DFT results

Compound & Space group & System & Theory & Remark & Result \\
\hline
α-cristobalite SiO2(101) with 4.9 single silanols per nm² & - & etch step (*O)3Si(OH) + H2O(g) + NH3(g) → (*O)2Si(OH)2 + *OH + NH3(g) (H2O breaking the Si-O back bond, with NH3 as the proton's relay), 1.63 nm² cell & HSE06-D3(BJ)//r2SCAN+rVV10 with a CCSD(T) cluster correction & r2SCAN+rVV10 missed its lab check on barriers & E$_a$ (from the adsorbed state) 1.22 eV; relative TS energy (separated reactants = 0) 0.02 eV; E$_a$,rev (from adsorbed products) 0.30 eV \\
amorphous-phase Ti$_{54}$Si$_{36}$N$_{10}$ & - & melt-quench model & PBEsol & a learned potential made the glass & dens. 4.39 g/cm^3 \\
AlSb & F$\bar{4}$3m, no. 216 & ruthenium interstitial defect, at the chemical-potential limit giving the lowest formation energy, Δμ(Ru) = -1.3 eV (elemental reference) & r2SCAN+rVV10 with HSE06 band edges & a lower state may be missing; not checked against measurements & E$_f$(q = +2, E$_F$ = E$_{VBM}$) 2.67 eV; E$_f$(q = +1, E$_F$ = E$_{VBM}$) 2.75 eV; E$_f$(q = 0, E$_F$ = E$_{VBM}$) 3.16 eV; E$_f$(q = -1, E$_F$ = E$_{VBM}$) 4.75 eV; E$_f$(q = -2, E$_F$ = E$_{VBM}$) 6.17 eV; E$_f$(q = -3, E$_F$ = E$_{VBM}$) 8.47 eV \\
2H-MoSe$_2$ (space group P63/mmc) with P replacing 1.56% of the Se atoms (5.0×10²⁰ cm⁻³) & - & layered bulk, periodic dopants (q = 0), undoped r2SCAN+rVV10 cell, w/o SOC & r2SCAN on r2SCAN+rVV10 geometries & not checked against measurements & computed band gap of the pristine host 0.998 eV \\
the gas-phase oxidative addition Ru(cymene) + SiH2Cl2 → Ru(SiH2Cl)(cymene)Cl & - & cymene: p-cymene & ωB97X-D3(BJ) & - & Hirshfeld partial charge on Ru in the reaction product 0.29 e \\
R-type MoS$_2$ homobilayer midway between the AbA BcB and AbA CaC registries & - & strain: +4% biaxial, stacking order: bottom → top, anions: uppercase & r2SCAN+rVV10 & not checked against measurements & energy relative to AbA BcB stacking 16.93 meV per unit cell; d$_{int}$ (distance between the layers' facing atomic planes) 3.162 Å \\
Al(CH3)3 adsorbed on Al-terminated θ-CuAl2(001) precovered with 1.6 dmap per nm² & - & 1.83 nm² cell, dmap: 1-dimethylamino-2-propoxide & rev-vdW-DF2 & this method missed its lab check on clean surfaces; the clean surface's cell may differ in width & adsorption energy difference from the bare surface (positive if weaker) 0.09 eV \\
BN & F$\bar{4}$3m, no. 216 & 1/6[11$\bar{2}$](111) slip, slip between the narrowly spaced planes (glide set), 3% out-of-plane compression, p–V-type work against that constant normal stress counted & r2SCAN & not checked against measurements & unstable stacking fault energy γ$_{usf}$ with relaxation only normal to the slip plane 3812 mJ/m²; fractional slip displacement at the energy maximum, relaxed only along the plane normal 0.5; peak restoring shear stress from the GSFE curve, normal-only relaxation 83.39 GPa; GSFE at full slip (normal relaxation only) 341 mJ/m² \\
a free-standing (10-10) film of 6 cation layers cut from wurtzite (P63mc) GaN & - & bare & r2SCAN+rVV10 & not checked against measurements & cation interlayer distance d_1,2, counted from the surface and averaged over the two sides of the slab 2.683 Å; cation interlayer distance d_2,3, counted from the surface and averaged over the two sides of the slab 2.745 Å; cation interlayer distance d_3,4, counted from the surface and averaged over the two sides of the slab 2.751 Å \\
Si–Si oxidation reaction between the HO$_2$⁻ anion and the SiHF$_2$–SiH$_3$ molecular cluster model of silicon in water & - & microsolvated by 3 additional H2O, c(etchant) = 1 mol/L, oxidation in multiple steps & ωB97M-V/SMD//B3LYP-D4 & this method missed its lab check; another path, with a much lower barrier, may be taken instead & electronic part (gas phase) of the Gibbs activation barrier at 25 °C 30.4 kJ mol⁻¹; implicit solvation contribution to the free energy barrier at 25 °C 9.8 kJ mol⁻¹; zero-point correction to the Gibbs free energy barrier at 25 °C -5.7 kJ mol⁻¹; thermal enthalpy component of the free energy barrier at 25 °C -0.1 kJ mol⁻¹; entropy correction (-TΔS) to the Gibbs activation energy at 25 °C 1.9 kJ mol⁻¹ \\
near-interface hydrogen interstitial in HfO$_2$/SiO$_2$/strained Si$_{0.75}$Ge$_{0.25}$(001) (lattice-matched in plane to Si) & - & 1.0 Å into the Si0.75Ge0.25 from interface 1, the upper (001) face of Si0.75Ge0.25 against SiO2, bonded to 2 Si at charge +1, bonded to 1 Si at charge -1, Fermi level at the VBM of Si0.75Ge0.25, against H2 molecules & HSE06 & one site in one model; probably a metastable form; not checked against measurements & formation energy of the 0 charge state 1.65 eV \\
InGaZnO4 (R3m) with Ge on 11.1% of the Zn sites (1.4×10²¹ cm⁻³) & - & crystal with Ga and Zn in separate layers, periodic array of neutral dopants, at the undoped r2SCAN lattice, no spin-orbit coupling & r2SCAN & not checked against measurements & band velocity at the Fermi surface normalized to the undoped band's (corrected for the dopant array's band folding) 1.05; spectral weight of the unfolded band at the Fermi surface 93 %; Ge band character at E$_F$ 2.8 %; fraction of the band on the replaced host atom prior to doping, at the Fermi surface 1.1 % \\
O vacancy near the amorphous ZrO$_2$/amorphous Al$_2$O$_3$ interface & - & 0.9 Å into the amorphous Al2O3 from interface 1, total charge +1, reaction: H in the O vacancy → the vacancy + H on a nearby anion & HISS + transition-state theory with a kT/h prefactor & one path at one site in one model; the products have a lower arrangement; not checked against measurements & log10 k$_r$ (s⁻¹, ZPE-corrected, T = 125 °C) 6.0; log10 k$_r$ (s⁻¹, ZPE-corrected, T = 400 °C) 9.0 \\
hydrogenated amorphous SiCN with 21 atomic percent hydrogen (simulated as Si$_{46}$N$_{32}$C$_{26}$H$_{28}$) & - & reaction Si-C + NH3 → Si-NH2 + H-C of one molecule with one Si-C bond, scissile bond of 1.91 Å chosen to give a low-energy product, attacked Si center bearing 2 N and 2 C, departing C bearing 1 H and 3 Si, angled 84°, 114° and 122° from that bond & PBE0-D3(BJ) on r2SCAN+rVV10 geometries & the same calculation in r2SCAN+rVV10 missed its lab check on reaction energies; the glass is a bond-switching model; this glass's gap and easiest reactions may be those of defects & ΔE$_{rxn}$ (vs. free molecule + empty glass, negative = favourable) -1.18 eV \\
Si$_{0.5}$Ge$_{0.5}$(100)-(2×1) with one F per dimer atom & - & etch step F2(g) → F (on a further Ge) + F (on a further Si), with the surface's Si-Ge and Ge-F parted (the first reaction of F2 near the Si-Si back bond of (*Si)SiF3; once the site has reacted with 2 F2), reactant-state bonds at one Si centre: r(Si–Si) = 2.34/2.36/2.38 Å, r(Si–Ge) = 2.40 Å, cell area = 1.22 nm² & rev-vdW-DF2//r2SCAN+rVV10 & r2SCAN+rVV10 missed its lab check on barriers; another bond may react more easily; one random arrangement of the alloy; the saddle may be that of another motion & E$_a$ from the adsorbed state 0.06 eV; transition-state energy vs. reactants at infinite separation -0.08 eV; reverse reaction barrier 5.65 eV; maximum energy climb along the reaction path, from any state to a later one 0.06 eV \\
non-crystalline In–Ga–Zn oxide with [In]:[Ga]:[Zn] = 2:1:2 & - & O atom (neighbours In at 2.12 Å (which has 5 O), In at 2.16 Å (6 O), In at 2.21 Å (6 O), In at 2.25 Å (7 O)), melt-quench model no. 1, without defects, 1 eV smearing, energy calibration from the experimental ZnO peak position & r2SCAN with a full core hole & not checked against measurements; a learned potential made the glass & O K-edge XANES peak height (absolute cross section, peak 1 of 3) 1.33 Mb; O K-edge XANES peak height (absolute cross section, 2nd of 3 peaks) 0.71 Mb; σ$_{abs}$ at the 3rd of 3 O K-edge peaks 0.44 Mb \\